{"formula": "PbTaSe2", "sg": "P-6m2", "xc": "DFT-r2SCAN", "interband ε2 averaged over 800–2500 nm": 16}
{"formula": "Ca2ZrRh4As3", "sg": "P-4m2", "xc": "DFT-r2SCAN", "interband ε2 averaged over 800–2500 nm": 25}
{"formula": "Ti6MoRh5", "sg": "Cmmm", "xc": "DFT-r2SCAN", "interband ε2 averaged over 800–2500 nm": 30}
{"formula": "Zr2Zn2In", "sg": "Cmmm", "xc": "DFT-r2SCAN", "interband ε2 averaged over 800–2500 nm": 28}
{"formula": "CaLa2Sn9", "sg": "P4/mmm", "xc": "DFT-r2SCAN", "interband ε2 averaged over 800–2500 nm": 58}
{"formula": "Ti3MnRh2Al3", "sg": "P-62m", "xc": "DFT-r2SCAN", "interband ε2 averaged over 800–2500 nm": 25}
{"formula": "Mg8Au3Bi2", "sg": "Cmmm", "xc": "DFT-r2SCAN", "interband ε2 averaged over 800–2500 nm": 29}
{"formula": "Ba2PdAu", "sg": "P2_1/m", "xc": "DFT-r2SCAN", "interband ε2 averaged over 800–2500 nm": 11}
{"formula": "V5Ru6Ir", "sg": "Immm", "xc": "DFT-r2SCAN", "interband ε2 averaged over 800–2500 nm": 55}
{"formula": "ErAu2", "sg": "I4/mmm", "xc": "DFT-r2SCAN", "interband ε2 averaged over 800–2500 nm": 11}
{"formula": "Nb2BAs", "sg": "P63/mmc", "xc": "DFT-r2SCAN", "interband ε2 averaged over 800–2500 nm": 37}
{"formula": "Y2ScMgN", "sg": "P4/mmm", "xc": "DFT-r2SCAN", "interband ε2 averaged over 800–2500 nm": 18}
{"formula": "Zr2Ir4GaSi3", "sg": "P-4m2", "xc": "DFT-r2SCAN", "interband ε2 averaged over 800–2500 nm": 26}
{"formula": "Zr2Co", "sg": "Pnma", "xc": "DFT-r2SCAN", "interband ε2 averaged over 800–2500 nm": 34}
{"formula": "CaYIr2Ge4", "sg": "Immm", "xc": "DFT-r2SCAN", "interband ε2 averaged over 800–2500 nm": 26}
{"formula": "Zr2AgZn", "sg": "P4mm", "xc": "DFT-r2SCAN", "interband ε2 averaged over 800–2500 nm": 39}